amorphous In0.42Sn0.24Al0.22Zn0.12O1.56 | r2SCAN (remark: a learned potential made the glass) | εs 13.7
amorphous ZnInOx (Zn:In = 74:26) | r²SCAN with HSE06's shift (remark: a learned potential made the glass) | n at 633 nm 2.146
amorphous S0.66Si0.17Se0.17 | r²SCAN+rVV10 (remark: a learned potential made the glass) | mass density 2.281 g/cc | Young's modulus 10.3 GPa | ⟨CN⟩ 2.34 | mean bond length 2.148 Å | energy of formation ΔEf -0.261 eV per atom
amorphous La40Ti32Ta28 oxide | r2SCAN (remark: a learned potential made the glass) | εs 22.1